Q: What does DFT-PBE give for InAlO3 (R3m)?
A: The formation energy is -1.83 eV per atom.

Q: What does SevenNet-0 (machine-learned potential) give for trigonal indium orthophosphate (P3121)?
A: The formation energy is -2.01 eV per atom.

Q: What does DFT (r2SCAN) give for cubic TiZrBa2O6 (Fm-3m) (remark: doubtful: it includes the strain energy of another functional's geometry)?
A: The formation energy is -3.51 eV per atom.

Q: What does MACE-MPA-0+D3(BJ) (machine-learned potential) give for rhombohedral ordered GaAs0.8Sb0.2 (R3m)?
A: The formation energy is -0.26 eV per atom.

Task: estimate the DFT-PBEsol result for orthorhombic AlGaPSb (Pmm2).
Answer: formation energy -0.23 eV per atom

Task: estimate the DFT-PBEsol result for Sc2AlGaO6 (Cm).
Answer: formation energy -3.08 eV per atom

Q: What does PET-OMat-S (machine-learned potential) give for Hg3Sb2 (Pn-3m)?
A: The formation energy is 0.20 eV per atom.

Q: What does SevenNet-0 (machine-learned potential) give for Hf3Ti5Si8 (Pmm2) (remark: doubtful: it relaxed to a cell whose proportions differ from the given one's by over 8%)?
A: The formation energy is -0.60 eV per atom.

Task: estimate the DFT-PBEsol result for Ta4NbP5 (P-6m2).
Answer: formation energy -1.04 eV per atom

Q: What does SevenNet-0 (machine-learned potential) give for rhombohedral Pb2TlCsF6 (R3)?
A: The formation energy is -2.30 eV per atom.

Task: estimate the PET-MAD-S 1.6 (machine-learned potential) result for YHfCu2Si4 (P4mm).
Answer: formation energy -0.46 eV per atom

Task: estimate the SevenNet-0 (machine-learned potential) result for cubic Pd2PtFe (F-43m).
Answer: formation energy -0.08 eV per atom

Task: estimate the DFT-PBEsol result for SnGe3Te4 (Cmmm) (remark: doubtful: it includes the strain energy of another functional's geometry).
Answer: formation energy -0.12 eV per atom

Task: estimate the DFT-PBE result for orthorhombic Co2RuNb (Pmm2) (remark: doubtful: it includes the strain energy of another functional's geometry).
Answer: formation energy -0.14 eV per atom

Task: estimate the PET-OMat-S (machine-learned potential) result for Pb2HfNbS6 (Pmm2).
Answer: formation energy -0.82 eV per atom

Q: What does DFT (LDA) give for HfMoTi2O8 (C222) (remark: doubtful: it includes the strain energy of another functional's geometry)?
A: The formation energy is -3.15 eV per atom.